First-principles data

formula	symmetry	functional	remark	formation energy [eV/atom]	lab value
Ta₃Ag	Pm3̄m	GGA-PBEsol	-	0.3	-
ZnTe	-	GGA-PBEsol	-	-0.4	formation enthalpy = -120 kJ/mol (cubic)
OsC2	Pmmn	PET-OMAD-S (machine-learned potential)	-	0.9	-
AlBNAs	R3m	PET-OMAD-S+D3(BJ) (machine-learned potential)	-	-0.6	-
InGaAlP3	Imm2	PET-OMAD-S (machine-learned potential)	-	-0.4	-
C40 NbSi2	P6422	r²SCAN	doubtful: it includes the strain energy of another functional's geometry	-0.5	formation enthalpy = -32.1 kcal/mol (298 K)
TaWSi₄	P4/mmm	GGA-PBEsol	-	-0.5	-
B2 TaMo	-	GGA-PBE	-	-0.2	-
L12 AgAu₃	-	SCAN	doubtful: it includes the strain energy of another functional's geometry	-0.1	-
VWGe₄	P4/mmm	r²SCAN	-	0.0	-
ZnGeN₂	R3̄m	PET-OMat-S (machine-learned potential)	-	0.2	-
half-Heusler LuPtSb	F-43m	PET-OMat-S (machine-learned potential)	-	-1.2	-
TaWTiRu	F4̄3m	MACE-MPA-0 (machine-learned potential)	-	-0.1	-
TiSiC₂	P3m1	DFT-LDA	-	-0.1	-
RuRh	P-3m1	DFT-LDA	-	0.0	-
ZnSe	Fm3̄m	GGA-PBE	-	-0.4	ZnSe (F-43m): formation enthalpy = -163 kJ/mol (298 K)